At the rev-vdW-DF2//r²SCAN+rVV10 level, the ligand transfer F* + TiCl4 → Cl* + TiFCl3, which hands Cl to a top Al atom (originally bonded to 5 F) on α-AlF3(11-20) (1.39 nm² cell) (remark: r2SCAN+rVV10 missed its lab check on barriers; a higher saddle may lie on the way; a lower path may exist; a more strongly bound state lies off this path) shows an overall barrier (largest rise from any state to a later one, desorption included) of 1.31 eV.